First-principles data

Within PET-OMat-S (machine-learned potential), a neutral Va_Tb center in perovskite-type TbRh3B (35-atom cell, from the pure elements) is found to have a defect formation enthalpy ΔH_f of 6.05 eV.
A neutral Zn_Mg center (next to 1 Ga, 10 Mg and 1 Zn) in Mg14ZnGa (P-6m2, no. 187) (48-atom cell, from the pure elements) was studied in PBEsol, where its defect formation enthalpy ΔH_f equals 0.09 eV.
Within r2SCAN, a neutral C_i center in ScCoNiGe2 (I-4m2, no. 119) (25-atom cell, from the pure elements) is found to have a defect formation enthalpy ΔH_f of 2.13 eV.
A neutral Va_S center (site 1 of 5) in CdZn5S5Se (Cm, no. 8) (36-atom cell, from the pure elements) was studied in r2SCAN, where its defect formation enthalpy ΔH_f equals 3.32 eV.